an As vacancy near the interface of HfO2 on Ga-terminated GaAs(001), 7.6 Å into the GaAs from interface 1, the upper cation-terminated (001) face of GaAs against HfO2, at a site bonded to 4 Ga by HSE06 hybrid DFT (remark: one site in one model; one charge is only metastable; includes a wider rearrangement of the stack; this method missed its lab check; includes rebonding) -> vertical charge transition level above the GaAs VBM (charge -1 → -2) 1.76 eV, E(q = -2, geometry of q = -1) − E(q = -2, relaxed geometry) 0.33 eV, vertical charge transition level above the GaAs VBM (charge -2 → -1) 0.71 eV, E(q = -1, geometry of q = -2) − E(q = -1, relaxed geometry) 0.73 eV, ΔQ between the relaxed geometries of charge states -1 and -2 14.6 amu^½ Å